compound  symmetry  case  theory  remark  result
MnPd14Ga  P4/mmm  neutral interstitial N, 32-site supercell, all Δμ = 0 relative to the elemental phases  SevenNet-l3i5 (machine-learned potential)  -  formation energy 0.74 eV
(100)-oriented RbCl3 surface  P-1  5.5 Å thick film  HSE12s  -  electron affinity 4.00 eV
SrTa2O6 (strontium metatantalate)  P-31m  (10-11)-oriented surface, 10.4 Å thick film  DFT-PBEsol  -  surface energy 0.72 J/m²
Sc2Se3 (scandium(III) selenide)  Fddd  (001)-oriented surface, 22.8 Å thick film  DFT-HSE06  -  electron affinity 4.08 eV
(010)-oriented W2Ga2Al7 surface  C2/m  8.1 Å thick film  DFT-r2SCAN  -  density of states within about 0.2 eV of the Fermi level 0.515 states/eV per atom
ZrMnRh2  Fm-3m  neutral Zr-site vacancy, 32-site supercell, all Δμ = 0 relative to the elemental phases  MACE-MPA-0 (machine-learned potential)  -  formation energy 3.58 eV
Sn3PtS7Se  Cm  In at the Sn position (next to 6 S), 1-in-6 replacement  MS1  -  calculated gap between filled and empty levels 0.000 eV
chalcopyrite CuInS2  I-42d  Gd substituting for In, 1 in 8  MVS  -  net spin moment of the cell 7 μB; largest spin moment on one atom 6.788 μB
HfCrRuAl  F-43m  (110) surface, 6.6 Å film  MACE-MPA-0 (machine-learned potential)  -  surface energy 1.79 J/m²
Ni3Sn-type La3Al  P63/mmc  (0001) surface, 10.7 Å film  DFT-r2SCAN  -  mean distance to the nearest neighbour 3.241 Å; distance between the film's outermost nuclei 8.168 Å; shortest distance between two atoms 3.233 Å
SrY2Te4  P2/m  neutral interstitial H, 28-site supercell, all Δμ = 0 relative to the elemental phases  DFT-HSE06  doubtful: it includes the strain energy of another functional's geometry  formation energy 1.91 eV
Hf3Zr2SSe9  Cm  -  rVV10  -  formation energy -1.33 eV per atom
(10-10)-oriented Nb3V3Pt2 surface  R32  8.1 Å thick film  DFT-r2SCAN  -  surface energy 2.71 J/m²
Ti2Mo2C3  R-3m  neutral Ti-site vacancy, 28-site supercell, all Δμ = 0 relative to the elemental phases  DFT-PBEsol  -  formation energy 7.53 eV
MoVSe2Te2  P3m1  Cr at the vanadium position, 1-in-4 replacement  DFT-r2SCAN  -  density of states within about 0.4 eV of the Fermi level 0.224 states/eV per atom; spin polarisation near the Fermi level 51.46 %; net spin moment of the cell 5.005 μB; largest spin moment on one atom 2.613 μB
Sr3MnN3  P63/m  B at the N position, 1-in-12 replacement  MACE-MPA-0 (machine-learned potential)  -  substitution energy 2.98 eV